Calculated properties

[r²SCAN] Li4Cu2SbAs (space group P-4m2): volume per atom = 14.3 Å3/atom
[r²SCAN] thallium fluorosilicate (Tl2SiF6) (space group Fm-3m, No. 225): volume per atom = 16.7 Å3/atom
[r²SCAN] NaAcGeSe4 (space group P21, No. 4): volume per atom = 31.0 Å3/atom
[r²SCAN] Mo4PdP5 (space group P63/mmc): volume per atom = 14.6 Å3/atom